Calculated properties

formula; symmetry; system; method; result
trigonal ScGe2SbTe5; P3m1; +3% equibiaxial strain in (0001); WC; calculated minimum vertical band gap 0.357 eV
monoclinic ordered Sn0.25Ge0.75Se0.5S0.5; Pm; +1.5% equibiaxial strain in (001); PW91; harmonic average of the effective mass of holes over crystal directions 0.524 m0
orthorhombic La2Ag3Cu3Al4; Amm2; ε_[010] = +0.8%, uniaxial; r2SCAN meta-GGA; "unit-cell edge length a 8.646 Å; cell parameter along the b axis 5.461 Å; unit-cell parameter c 9.458 Å; D_calc 6.693 g/cm3; mean NN distance 2.705 Å; d_min(Ag–first shell) 2.660 Å"
CaCu5-type LaNi5; P6/mmm; +0.5% biaxial strain in the (0001) plane; GGA-PBEsol; magnetization M 0.20 μ_B/atom
monoclinic TaNbCN; Pm; -; DFT-LDA; average DOS within approximately ±0.2 eV of the Fermi level 0.591 states/eV per atom
monoclinic WSiC2; Cm; ε_[100] = +1%, uniaxial; GGA-PBEsol; V/N 11.6 Å³ per atom
orthorhombic CdHgZnSe3; C222; -; PET-OMat-S (machine-learned potential); V/N 28.0 Å³ per atom
tetragonal Mo8N5; P-4m2; at the lattice parameters of Ti8N5; GGA-PBEsol; average DOS within approximately ±0.4 eV of the Fermi level 0.567 states/eV per atom